DFT results

| crystal | case | theory | remark | result |
|---|---|---|---|---|
| P-doped (10-11)[1-210] symmetric tilt grain boundary in hcp Ru | sitting substitutionally on Ru positions, solute excess counted as 2.53 solute atoms per nm² | PBEsol + Landauer transport | the same calculation in r2SCAN missed its lab check on pure metals' clean boundaries; may not be converged | Δγ_GB (specific resistance change from the clean GB) 0.257 fΩ m²; areal resistance 0.540 fΩ m²; mean probability of electron backscattering at the interface 46.6 %; ballistic Landauer conductance per unit area 0.8624 ×10¹⁵ S/m² |
| a free-standing (011) film of 8 cation layers cut from polar orthorhombic (Pca21) HfO2 | polar axis c, with 2 H2O taken up on each face and 1 × (H⁺ taken off on the positive face and H⁺ added on the negative face) per 37 Å² cell | one-shot HSE06 on r²SCAN+rVV10 orbitals and geometries | this method missed its lab check; sensitive to the arrangement of H; the k-mesh can miss a band edge | ionisation potential from the bulk valence band maximum at the positively polarised face 8.20 eV; ionisation potential from the bulk valence band maximum at the negatively polarised face 6.83 eV |
| amorphous InGaZnO4 with 6.9×10¹⁴ OH/cm² | reaction O-H* + HfCl4 → O-HfCl3* + HCl, 1.16 nm² slab cell, gas phase at 10 Pa | transition-state theory on HSE06-D3(BJ)//r²SCAN+rVV10 | not checked against measurements; one patch of a glass that a learned potential made; the slab has a lower form | k_B T² d ln k_des/dT for the gaseous product at 250 °C 0.44 eV; common logarithm of k_des in s⁻¹ for the volatile product at 250 °C 11.0 |
| reaction of the NH2O⁻ anion with Si(OH)3–OSiH3 (model compound for SiO2) that cleaves the Si–O linkage in water | with 3 extra explicit water molecules and 1 M etchant, via an associative route | PBE0-D3(BJ)/SMD//B3LYP-D4 | this method missed its lab check | reactant-complex free energy at 25 °C, referenced to the free reactants -34.3 kJ/mol; first transition-state free energy referenced to the reactants at infinite separation (silicon–oxygen bond formation, 25 °C) 11.6 kJ/mol; Gibbs energy of the addition intermediate at 25 °C measured from the isolated reactants 4.0 kJ/mol; ΔG_TS2 relative to the free reactants (Si-O breaking, T = 25 °C) 32.2 kJ/mol; G(product complex) − G(separated reactants) at 25 °C -15.4 kJ/mol |